Calculated properties

| Formula | Symmetry | Case | Method | Specific surface energy [J/m^2] |
|---|---|---|---|---|
| tetragonal ScAuAg | I4mm, No. 107 | (1 1 0)-oriented surface, film 9.9 angstroms in thickness | PBEsol | 1.28 |